Formula & Space group & System & Theory & Remark & ΔE_sub [eV] \\
\hline
Sn2Ge7Si3 & Cm & Bi substituting for Sn (next to 3 Ge and 1 Si), 1 in 6 & MS-PBEl & doubtful: it includes the strain energy of another functional's geometry & 0.92 \\
Nb3S4 & P6_3/m & Ti_{Nb}, 1 in every 12 substituted & PET-OMat-S (machine-learned potential) & - & -0.68 \\
HfZrSn & P31m & Nb_{Hf}, 1 in every 9 substituted & rev-vdW-DF2 & doubtful: it includes the strain energy of another functional's geometry & 0.49 \\
ordered In0.5Ga0.5Sn & P4/mmm & Zn_{Ga}, 1 in every 8 substituted & LDA & doubtful: the k-mesh, or the interpolation on it, may be too coarse & 0.71 \\
La2Au & Pnma & Ag substituting for Au, 1 in 8 & HSE06 & doubtful: it includes the strain energy of another functional's geometry & 1.25 \\
rocksalt InAs & Fm-3m & Bi_{As}, 1 in every 16 substituted & PET-OMat-S (machine-learned potential) & - & 0.36 \\
ε-GaSe & - & Bi_{Ga} (site 1 of 2), 1 in every 16 substituted & PET-OMat-S+D3(BJ) (machine-learned potential) & - & 2.12 \\
LaAuSb & P6_3/mmc & Sn_{Sb}, 1 in every 12 substituted & BEEF-vdW & doubtful: it includes the strain energy of another functional's geometry & 0.59 \\
Pd4NiAl5 & P4/mmm & In substituting for Al (site 1 of 3), 1 in 20 & GGA-PBEsol & - & 1.03 \\
AgIn3P2Te2 & P-4m2 & Sb_{In} (next to 2 P and 2 Te), 1 in every 12 substituted & SOGGA & doubtful: it includes the strain energy of another functional's geometry & 1.67 \\
B4C & Cm & As_{C} (site 1 of 3), 1 in every 12 substituted & GGA-PBEsol & - & 3.95 \\
ZrO2 & P4_2/nmc & Te_{Zr}, 1 in every 8 substituted & r²SCAN & doubtful: it includes the strain energy of another functional's geometry & 9.00 \\
ordered SrGa1.5Al2.5 & C222 & Ni_{Al} (site 2 of 4), 1 in every 15 substituted & MACE-MPA-0 (machine-learned potential) & - & -0.50 \\
Yb7Au3 & P6_3mc & La_{Yb} (site 1 of 3), 1 in every 28 substituted & r²SCAN & doubtful: two programs disagree under PBEsol & 0.40 \\
Nb3Te4 & P6_3/m & Ag_{Nb}, 1 in every 12 substituted & PET-OMat-S (machine-learned potential) & - & 1.67 \\
Zr6IrSn2 & P-62m & In_{Sn}, 1 in every 6 substituted & r²SCAN+SOC & - & 0.67 \\
ordered Hg0.4Zn0.6Se & Cm & Fe_{Zn} (site 1 of 3), 1 in every 9 substituted & r²SCAN+rVV10 & - & 1.20 \\
Y2BiTe & R-3m & S_{Te}, 1 in every 7 substituted & GGA-PBEsol & - & -1.07 \\
AgZn3InS5 & P1 & Cd substituting for Zn (site 1 of 6), 1 in 12 & GGA-PBEsol & - & 0.43 \\
Zr2GaSb3 & P-4m2 & Ta substituting for Zr, 1 in 8 & r²SCAN & - & 1.55 \\
NiSi2 & Fm-3m & Sc substituting for Ni, 1 in 8 & MACE-MPA-0 (machine-learned potential) & - & 1.85 \\
Zr2Pd9Zn & P4/mmm & Fe_{Pd} (site 4 of 4), 1 in every 36 substituted & r²SCAN & - & 0.70 \\
Nb3Mo3CoAl & R3 & Au_{Co}, 1 in every 4 substituted & SOGGA & doubtful: it includes the strain energy of another functional's geometry & -0.28 \\
Ta4RhCo & P4/mcc & Fe substituting for Co, 1 in 4 & r²SCAN+rVV10 & - & 0.60 \\
MgCd5SeTe5 & Pm & Br substituting for Se, 1 in 4 & r²SCAN+D4 & - & 0.82 \\
In2Ti2O7 & C2/m & H substituting for O (2-fold site), 1 in 21 & SevenNet-0+D3(BJ) (machine-learned potential) & - & 3.96 \\
In3Ga2As2Sb3 & R3m & N substituting for As (next to 4 In), 1 in 8 & mBEEF & doubtful: it includes the strain energy of another functional's geometry & 2.01 \\
CoAu2CuSn4 & P2/m & Cd_{Cu}, 1 in every 4 substituted & GAM & doubtful: it includes the strain energy of another functional's geometry & 0.83 \\
B2 NiAl & Pm-3m & Rh_{Ni}, 1 in every 16 substituted & PET-OMat-S (machine-learned potential) & - & -0.61 \\
PbSn2ZnS4 & P1 & Ga_{Zn}, 1 in every 4 substituted & HSE06 & doubtful: it includes the strain energy of another functional's geometry & 0.99 \\
LiAlO2 & I4_1/amd & Hg_{Al}, 1 in every 10 substituted & BEEF-vdW & - & 10.16 \\
TiAl2 & I41/amd & Cr substituting for Al (next to 8 Al and 4 Ti), 1 in 16 & r²SCAN & - & 1.31 \\